| crystal | symmetry | system | method | remark | result |
|---|---|---|---|---|---|
| Mg3HgS4 | Cmmm | +1.8% shear strain between [100] and [010] | vdW-DF3-opt1 | - | energy relative to the unstrained cell 0.787 meV/atom; shear stress 0.759 GPa |
| CoNi6Sb | P-6m2 | - | PBEsol+SOC | - | density of states within about 0.2 eV of the Fermi level 1.198 states/eV per atom; largest spin moment on one atom 1.865 μB; largest orbital moment on one atom, in size 0.113 μB |
| CdZn5MgTe7 | Cm | - | hybrid DFT (HSE06) | - | formation energy -0.67 eV/atom |
| In3ScO6 | R3 | - | hybrid DFT (HSE06) | - | calculated smallest direct gap 3.812 eV |
| Au2SrBa4S7O | Cm | -1.5% biaxial strain in the (100) plane | PET-MAD-S 1.6 (machine-learned potential) | - | volume 26.0 Å³/atom |
| Ga2GeSe | I-42d | - | DFT (r2SCAN) | - | hole mass (harmonic mean over directions) 0.131 m_e |
| Ca2Zn2Al | Immm | - | DFT (PBEsol) | without LO-TO splitting | highest zone-center phonon 284 cm-1 |
| SnCs2BrCl3I2 | Fmm2 | +3% biaxial strain in the (100) plane, other dimensions held | DD-RSH-CAM | - | calculated band gap 3.70 eV |
| MoTiCN | P-3m1 | - | optB88-vdW | - | formation energy -0.83 eV/atom |
| Co2NiSi2 | P3m1 | - | HSE03 | - | elastic constant C33 449.2 GPa; elastic constant C44 69.47 GPa; Poisson's ratio (Hill average) 0.319; longitudinal speed of sound in a polycrystal 7.048 km/s; transverse speed of sound in a polycrystal 3.636 km/s; elastic Debye temperature 537.8 K |
| BePbZn2S4 | I-42m | - | PET-OMat-S (machine-learned potential) | - | volume 21.3 Å³/atom |
| Cd2MgAsClI2 | Pm | - | DFT (r2SCAN) | - | volume 34.8 Å³/atom |
| ZnInScMg | Pmmm | - | PET-OMat-S (machine-learned potential) | - | lowest optical phonon at the zone centre (negative if imaginary) 85.53 cm⁻¹ |
| Sn2CaO5 | C2/c | - | DFT (PBEsol) | - | electron effective mass 0.29 m_e |
| SrCuH3 | Cmc21 | at 5 GPa | PET-OMAD-S (machine-learned potential) | - | volume 10.8 Å³/atom |
| Zr2HfLu | Cmmm | - | OFR2 | - | density of states within about 0.2 eV of the Fermi level 1.410 states/eV per atom; mean Fermi velocity 3.735 10⁵ m/s |